Computed values

a-In–Ga–Zn–O with cation ratio In:Ga:Zn = 3:2:1, O atom (bonded to 1 In and 2 Ga; 2.85 Å from the defect) at an O vacancy holding one H (charge -1; as H on metal; the missing O was bonded to 1 In and 2 Ga; nearest metals Ga at 1.8 Å, In at 2.4 Å, Ga at 2.8 Å, In at 3.4 Å and Ga at 3.5 Å) / LAK on r²SCAN geometries (remark: such values missed their lab check; a learned potential made the glass; it may ionize in a larger cell; metals trap two of the electrons, and in HSE06 such forms are almost never as stable as charge +1) / quadrupole coupling C_Q of ¹⁷O: 5.28 MHz
rutile SnO₂(110), hydroxylated with 4.7 terminal OH/nm² and 4.7 bridging OH/nm², reaction O-H* + Ti(NMe2)4 → O-Ti(NMe2)3* + HNMe2 (first ligand exchange), periodic surface cell, 1.29 nm² / r²SCAN+rVV10 (remark: sensitive to the slab's thickness) / zero-point correction to the reaction energy (from the separated reactants to the separated products): 0.01 eV
monoclinic ZrO2 (P21/c), Mg on Zr's site next to N on O's site, charge +3, at a 3-fold site of O, C1 symmetry, local vibrational mode: the 2nd highest of 3, mainly a stretch of O-N / HSE06 at r²SCAN's lattice (remark: its lab check passed, but had no case like this) / harmonic wavenumber: 1329 cm-1
an O vacancy with added H near the interface of Al2O3 on GaN(0001), 1.1 Å into the amorphous Al2O3 from interface 2, the N face, (000-1), of GaN against Al2O3 / HISS (remark: one site in one model; the passivant doesn't stay bonded at the defect; includes a wider rearrangement of the stack; its depth differs with its charge; the same calculation in HSE06 missed its lab check) / transition level above valence band of GaN (+1/-1): 3.93 eV
amorphous SiO2 with 4.1 OH per nm², band of the rock of CH3 bonded to Si (mixed with the torsion of OH bonded to Si; the 2nd highest in wavenumber of 3 such; one mode per cell) at the reacting site after the step O-H* + SiMe3(OMe) → O-SiMe2(OMe)* + CH4, 1.5 nm² cell / GGA-PBEsol (remark: such values missed their lab check in r2SCAN+rVV10; one small patch, and a learned potential made the glass; the product may have lower forms) / harmonic wavenumber: 723 cm-1
hydroxylated alpha-Al₂O₃ (0001) carrying 15.3 × 10¹⁴ bridging OH/cm², band of the antisymmetric deformation of CH3 bonded to C (2 modes per cell) at the reacting site after the step O-H* + Ru(EtCp)2 → O-Ru(EtCp)* + EtCpH, supercell cross-section 1.4 nm² / r²SCAN+rVV10 (remark: not checked against measurements; the product may have lower forms) / infrared intensity (per cell, field normal to the surface): 8.4 km/mol
InGaZnO4 (R3m) with Re on 11.1% of the Zn sites (1.4×10²¹ cm⁻³), crystal with Ga and Zn in separate layers, periodic array of neutral dopants, at the undoped r2SCAN lattice, site symmetry 1, no spin-orbit coupling / TASK on r²SCAN geometries (remark: not checked against measurements; another form is close in energy, and other methods may prefer it) / shift of the valence band edge on doping (aligned at the host's cores): -0.142 eV / spectral weight kept by the valence band edge: 68 % / share of the valence band edge on Re: 1.1 % / spin splitting of the valence band edge (minority minus majority): 0.058 eV / shift of the conduction band edge on doping (aligned at the host's cores): -0.007 eV / spectral weight kept by the conduction band edge: 81 %
amorphous In-Ga-Zn oxide (In:Ga:Zn = 5:1:6), O atom (bonded to 2 In and 2 Zn at 2.01 to 2.16 Å), defect-free, quenched sample 7 / HSE06 on r²SCAN geometries (remark: such values missed their lab check; a learned potential made the glass) / quadrupole coupling C_Q of ¹⁷O: -2.16 MHz
HfCp(NMe2)3 adsorbed on GaN(0001), with NH2 on three in four of the top Ga atoms and NH3 on the rest, coverage 0.95 per nm², intact / rev-vdW-DF2//r²SCAN+rVV10 (remark: not checked against measurements; the slab has an unscreened polarization field) / adsorption energy (negative if bound): -0.64 eV
CH₃CH₂I* → CH₃CHI* + H* on Ru(0001) with 1.3 2,4-dimethylpentadienyl ligands per nm² preadsorbed, 1.59 nm² cell, dmpd: 2,4-dimethylpentadienyl / rev-vdW-DF2 (remark: this method missed its lab check on clean surfaces' barriers; only an estimate, as no saddle converged; further bonds break past the saddle) / activation barrier from the adsorbed reactant: 0.92 eV / reverse activation barrier from the separately adsorbed products: 0.92 eV
reaction Si₂H₆* → SiH₃SiH₂* + H* on Si-terminated NiSi₂(111) precovered with 1.7 PF₃ per nm², cell cross-section 1.15 nm^2 / r²SCAN+rVV10//rev-vdW-DF2 (remark: the same calculation in rev-vdW-DF2 missed its lab check on clean surfaces' barriers; an adsorbed state may be short-lived) / reverse activation barrier from the separately adsorbed products: 1.61 eV
Mn substitution at Mo paired with a neighbouring H adatom, free-standing 2D 2H-MoSe₂ / HSE06 hybrid DFT (remark: the same atoms are lower as another defect; such sites, shapes and spins missed their lab check) / Bader charge of the Mn atom (charge 0): 1.00 e / distance from the H atom to its nearest neighbour, Se (charge 0): 1.48 Å / height of the H atom above the sheet's outer atomic plane (charge 0): 1.20 Å / Bader charge of the H atom (charge 0): -0.07 e / distance from the Mn atom to its nearest neighbour, Se (charge -1): 2.40 Å / Bader charge of the Mn atom (charge -1): 1.02 e